Calculated properties

Calculations on K2BaNi3O6 [P-1] (temperature: 300) with r2SCAN+U yield a Γ_4ph/Γ_total of heat-carrying phonons at 300 K (r2SCAN+U, BTE) of 6.1 % and a thermal-conductivity-weighted median phonon mean free path Λ50 at 300 K (Boltzmann transport, r2SCAN with Hubbard U) of 23.3 nm.
Calculations on BaCu2O4 [Pnma] (temperature: 300) with r2SCAN+U yield a Γ_4ph/Γ_total of heat-carrying phonons at 300 K (r2SCAN+U, BTE) of 11.1 % and a thermal-conductivity-weighted median phonon mean free path Λ50 at 300 K (Boltzmann transport, r2SCAN with Hubbard U) of 11.9 nm.
With r2SCAN+U, we obtain for MgO2V [P4mm] (temperature: 300) a Γ_4ph/Γ_total of heat-carrying phonons at 300 K (r2SCAN+U, BTE) of 12.7 % and a thermal-conductivity-weighted median phonon mean free path Λ50 at 300 K (Boltzmann transport, r2SCAN with Hubbard U) of 40.7 nm.
With r2SCAN+U, we obtain for Ag2AsBiNi2O12V2 [I4_1/acd] (temperature: 300) a Γ_4ph/Γ_total of heat-carrying phonons at 300 K (r2SCAN+U, BTE) of 19.0 % and a thermal-conductivity-weighted median phonon mean free path Λ50 at 300 K (Boltzmann transport, r2SCAN with Hubbard U) of 1.3 nm.
Calculations on FeMgO12V4 [C2/c] (temperature: 300) with r2SCAN+U yield a Γ_4ph/Γ_total of heat-carrying phonons at 300 K (r2SCAN+U, BTE) of 36.0 % and a thermal-conductivity-weighted median phonon mean free path Λ50 at 300 K (Boltzmann transport, r2SCAN with Hubbard U) of 4.8 nm.